Relaxed structures from a DFT study of N2H4 adsorbed on Ru(0001) precovered with 2.9 PF3 per nm²

They can include metastable forms and reference structures, such as a clean host or a free molecule. Learned potentials proposed many of the starting structures, and made any amorphous part.

A slab (F9H4N2P3Ru64), relaxed in rev-vdW-DF2 with the first 32 atoms held:
82
Lattice="10.8425 0 0 -5.4212 9.3898 0 0 0 22.5" pbc="T T F"
Ru 0 1.565 6
Ru 2.711 1.565 6
Ru 5.421 1.565 6
Ru 8.132 1.565 6
Ru -1.355 3.912 6
Ru 1.355 3.912 6
Ru 4.066 3.912 6
Ru 6.777 3.912 6
Ru -2.711 6.26 6
Ru 0 6.26 6
Ru 2.711 6.26 6
Ru 5.421 6.26 6
Ru -4.066 8.607 6
Ru -1.355 8.607 6
Ru 1.355 8.607 6
Ru 4.066 8.607 6
Ru 1.355 0.783 8.138
Ru 4.066 0.783 8.138
Ru 6.777 0.783 8.138
Ru 9.487 0.783 8.138
Ru 0 3.13 8.138
Ru 2.711 3.13 8.138
Ru 5.421 3.13 8.138
Ru 8.132 3.13 8.138
Ru -1.355 5.477 8.138
Ru 1.355 5.477 8.138
Ru 4.066 5.477 8.138
Ru 6.777 5.477 8.138
Ru -2.711 7.825 8.138
Ru 0 7.825 8.138
Ru 2.711 7.825 8.138
Ru 5.421 7.825 8.138
Ru 0.019 1.563 10.247
Ru 2.722 1.559 10.284
Ru 5.426 1.551 10.276
Ru 8.129 1.561 10.27
Ru -1.353 3.911 10.264
Ru 1.358 3.906 10.271
Ru 4.08 3.911 10.256
Ru 6.776 3.905 10.262
Ru -2.69 6.258 10.252
Ru 0.005 6.254 10.282
Ru 2.706 6.258 10.281
Ru 5.427 6.259 10.258
Ru -4.065 8.6 10.265
Ru -1.358 8.603 10.265
Ru 1.375 8.61 10.25
Ru 4.068 8.597 10.27
Ru 1.373 0.754 12.318
Ru 4.067 0.786 12.325
Ru 6.771 0.8 12.332
Ru -0.039 3.125 12.299
Ru 5.425 3.095 12.324
Ru 8.131 3.129 12.318
Ru -1.36 5.44 12.326
Ru 4.089 5.512 12.299
Ru -2.722 7.845 12.324
Ru 2.736 7.817 12.327
Ru 5.422 7.822 12.32
Ru 2.72 3.143 12.37
Ru 1.371 5.431 12.378
Ru -0.005 7.844 12.449
Ru 9.498 0.78 12.454
Ru 6.783 5.475 12.454
N 2.417 3.608 14.49
N 1.707 4.901 14.509
P 9.612 0.882 14.633
P 6.622 5.422 14.632
P -0.025 7.847 14.623
H 1.828 2.901 14.95
H 3.3 3.699 15.009
H 0.833 4.802 15.043
H 2.295 5.597 14.986
F 5.222 5.025 15.345
F -0.167 1.865 15.362
F -0.678 6.613 15.425
F 1.356 7.801 15.449
F 8.37 1.339 15.508
F 7.511 4.438 15.507
F 6.871 6.718 15.512
F -0.701 8.986 15.497
F 4.558 8.994 15.502

A slab (F9H4N2P3Ru64), relaxed in rev-vdW-DF2 with the first 32 atoms held:
82
Lattice="10.8425 0 0 -5.4212 9.3898 0 0 0 22.5" pbc="T T F"
Ru 0 1.565 6
Ru 2.711 1.565 6
Ru 5.421 1.565 6
Ru 8.132 1.565 6
Ru -1.355 3.912 6
Ru 1.355 3.912 6
Ru 4.066 3.912 6
Ru 6.777 3.912 6
Ru -2.711 6.26 6
Ru 0 6.26 6
Ru 2.711 6.26 6
Ru 5.421 6.26 6
Ru -4.066 8.607 6
Ru -1.355 8.607 6
Ru 1.355 8.607 6
Ru 4.066 8.607 6
Ru 1.355 0.783 8.138
Ru 4.066 0.783 8.138
Ru 6.777 0.783 8.138
Ru 9.487 0.783 8.138
Ru 0 3.13 8.138
Ru 2.711 3.13 8.138
Ru 5.421 3.13 8.138
Ru 8.132 3.13 8.138
Ru -1.355 5.477 8.138
Ru 1.355 5.477 8.138
Ru 4.066 5.477 8.138
Ru 6.777 5.477 8.138
Ru -2.711 7.825 8.138
Ru 0 7.825 8.138
Ru 2.711 7.825 8.138
Ru 5.421 7.825 8.138
Ru 0.02 1.559 10.256
Ru 2.711 1.563 10.276
Ru 5.433 1.563 10.267
Ru 8.128 1.562 10.265
Ru -1.354 3.907 10.257
Ru 1.358 3.905 10.271
Ru 4.079 3.903 10.256
Ru 6.777 3.903 10.268
Ru -2.699 6.256 10.262
Ru 0.005 6.262 10.288
Ru 2.713 6.256 10.28
Ru 5.422 6.262 10.259
Ru -4.059 8.609 10.252
Ru -1.351 8.591 10.265
Ru 1.36 8.609 10.259
Ru 4.069 8.596 10.262
Ru 1.348 0.757 12.322
Ru 6.777 0.777 12.33
Ru -0.039 3.125 12.299
Ru 5.437 3.119 12.322
Ru 8.128 3.131 12.324
Ru -1.355 5.47 12.325
Ru 4.088 5.507 12.301
Ru -2.71 7.817 12.323
Ru 0.012 7.821 12.33
Ru 2.708 7.822 12.328
Ru 5.425 7.828 12.319
Ru 4.075 0.758 12.442
Ru 9.494 0.78 12.447
Ru 2.697 3.164 12.38
Ru 1.361 5.464 12.369
Ru 6.773 5.474 12.45
N 2.384 3.679 14.506
N 1.654 4.962 14.495
P 4.083 0.716 14.621
P 9.583 0.899 14.627
P 6.619 5.453 14.63
H 1.815 2.977 15
H 3.268 3.801 15.018
H 0.758 4.845 14.987
H 2.211 5.671 14.989
F 2.699 0.765 15.435
F 4.751 1.921 15.446
F -0.287 1.97 15.353
F 5.202 5.156 15.352
F 8.301 1.254 15.494
F 7.45 4.421 15.508
F -3.881 6.737 15.499
F -0.685 8.937 15.473
F 4.626 9.047 15.505

A slab (F9H4N2P3Ru64), relaxed in rev-vdW-DF2 with the first 32 atoms held:
82
Lattice="10.8425 0 0 -5.4212 9.3898 0 0 0 22.5" pbc="T T F"
Ru 0 1.565 6
Ru 2.711 1.565 6
Ru 5.421 1.565 6
Ru 8.132 1.565 6
Ru -1.355 3.912 6
Ru 1.355 3.912 6
Ru 4.066 3.912 6
Ru 6.777 3.912 6
Ru -2.711 6.26 6
Ru 0 6.26 6
Ru 2.711 6.26 6
Ru 5.421 6.26 6
Ru -4.066 8.607 6
Ru -1.355 8.607 6
Ru 1.355 8.607 6
Ru 4.066 8.607 6
Ru 1.355 0.783 8.138
Ru 4.066 0.783 8.138
Ru 6.777 0.783 8.138
Ru 9.487 0.783 8.138
Ru 0 3.13 8.138
Ru 2.711 3.13 8.138
Ru 5.421 3.13 8.138
Ru 8.132 3.13 8.138
Ru -1.355 5.477 8.138
Ru 1.355 5.477 8.138
Ru 4.066 5.477 8.138
Ru 6.777 5.477 8.138
Ru -2.711 7.825 8.138
Ru 0 7.825 8.138
Ru 2.711 7.825 8.138
Ru 5.421 7.825 8.138
Ru 0.002 1.558 10.252
Ru 2.719 1.557 10.262
Ru 5.427 1.567 10.257
Ru 8.147 1.55 10.256
Ru -1.344 3.915 10.262
Ru 1.354 3.91 10.259
Ru 4.074 3.917 10.268
Ru 6.778 3.917 10.265
Ru -2.71 6.255 10.259
Ru 0.005 6.26 10.28
Ru 2.726 6.254 10.255
Ru 5.428 6.251 10.267
Ru -4.049 8.612 10.265
Ru -1.354 8.602 10.288
Ru 1.363 8.609 10.271
Ru 4.067 8.608 10.276
Ru 1.362 0.786 12.323
Ru 4.073 0.785 12.326
Ru 6.761 0.818 12.299
Ru 9.506 0.802 12.322
Ru -0.001 3.125 12.319
Ru 5.418 3.133 12.324
Ru 1.341 5.443 12.3
Ru -1.354 5.481 12.327
Ru 4.084 5.469 12.322
Ru 6.781 5.479 12.33
Ru -2.702 7.816 12.33
Ru 8.137 3.126 12.447
Ru 0.014 7.827 12.368
Ru 2.674 7.82 12.38
Ru 5.447 7.829 12.442
Ru 2.712 3.134 12.45
N 0.595 7.794 14.494
N 2.069 7.85 14.506
P 8.078 2.994 14.628
P 2.654 3.281 14.63
P 5.484 7.845 14.621
H 0.293 6.921 14.947
H 2.433 7.053 15.045
H 0.217 8.589 15.025
H 2.364 8.719 14.972
F 7.638 1.617 15.355
F 2.2 4.656 15.351
F 4.773 6.666 15.447
F 4.751 9.02 15.433
F 1.716 2.341 15.501
F 3.965 3.081 15.508
F -1.458 3.216 15.505
F 7.128 3.928 15.492
F -4.019 7.863 15.474

A slab (F9H4N2P3Ru64), relaxed in rev-vdW-DF2 with the first 32 atoms held:
82
Lattice="10.8425 0 0 -5.4212 9.3898 0 0 0 22.5" pbc="T T F"
Ru 0 1.565 6
Ru 2.711 1.565 6
Ru 5.421 1.565 6
Ru 8.132 1.565 6
Ru -1.355 3.912 6
Ru 1.355 3.912 6
Ru 4.066 3.912 6
Ru 6.777 3.912 6
Ru -2.711 6.26 6
Ru 0 6.26 6
Ru 2.711 6.26 6
Ru 5.421 6.26 6
Ru -4.066 8.607 6
Ru -1.355 8.607 6
Ru 1.355 8.607 6
Ru 4.066 8.607 6
Ru 1.355 0.783 8.138
Ru 4.066 0.783 8.138
Ru 6.777 0.783 8.138
Ru 9.487 0.783 8.138
Ru 0 3.13 8.138
Ru 2.711 3.13 8.138
Ru 5.421 3.13 8.138
Ru 8.132 3.13 8.138
Ru -1.355 5.477 8.138
Ru 1.355 5.477 8.138
Ru 4.066 5.477 8.138
Ru 6.777 5.477 8.138
Ru -2.711 7.825 8.138
Ru 0 7.825 8.138
Ru 2.711 7.825 8.138
Ru 5.421 7.825 8.138
Ru 1.349 3.917 10.247
Ru 4.059 8.613 10.246
Ru 0.009 1.558 10.267
Ru 2.719 1.555 10.271
Ru 5.413 1.569 10.251
Ru 8.144 1.561 10.269
Ru -1.347 3.91 10.281
Ru 4.08 3.909 10.27
Ru 6.783 3.904 10.273
Ru -2.712 6.259 10.265
Ru 0.004 6.255 10.285
Ru 2.72 6.254 10.266
Ru 5.429 6.253 10.261
Ru -4.053 8.602 10.262
Ru -1.343 8.606 10.273
Ru 1.368 8.597 10.265
Ru 1.363 0.779 12.325
Ru 4.055 0.758 12.329
Ru 9.506 0.803 12.323
Ru -0.003 3.099 12.316
Ru 8.136 3.128 12.324
Ru 5.433 3.151 12.328
Ru 6.761 5.45 12.316
Ru 1.376 5.5 12.319
Ru 4.072 5.479 12.325
Ru 0.001 7.821 12.323
Ru 2.7 7.8 12.324
Ru -2.689 7.851 12.32
Ru 6.772 0.779 12.447
Ru 2.704 3.138 12.444
Ru -1.367 5.472 12.399
Ru 5.42 7.829 12.441
P 6.774 0.784 14.637
P 2.637 3.206 14.635
N -1.378 5.418 14.592
P 5.523 7.798 14.63
H -0.408 5.448 14.929
H -1.821 6.279 14.937
H -1.564 3.459 14.99
H 7.852 4.288 14.987
N -2.013 4.328 15.316
F 8.152 0.783 15.434
F 6.117 1.988 15.445
F 1.32 3.725 15.39
F 3.66 4.103 15.448
F 6.635 6.908 15.37
F -5.039 9.126 15.45
F 2.816 1.887 15.492
F 4.298 7.292 15.497
F 0.665 9.004 15.464
